DFT results

Formula  Case  Theory  Remark  Segregation energy with respect to the interstitial solute in bulk Ru (negative if bound) [eV]
C at the (10-12)[1-210] symmetric tilt grain boundary in hcp Ru  most stable interstitial site, one solute atom per 0.69 nm²  DFT (r2SCAN)  this method missed its lab check  -0.82